Simulation summary

Formula & Space group & Theory & Resistivity times mean free path along worst axis [×10⁻¹⁶ Ω m²] \\
\hline
Ga3 Ru4 Ti2 & P-3m1 & r²SCAN & 30.7 \\